gaseous SiFClI, name: chlorofluoroiodosilyl radical; CCSD(T)//ωB97X-D3(BJ) (remark: not checked against measurements); vertical ionization energy 8.86 eV; electron affinity at the fixed neutral geometry 1.99 eV; adiabatic electron affinity Eea 2.98 eV; vertical photodetachment energy of the anion 3.64 eV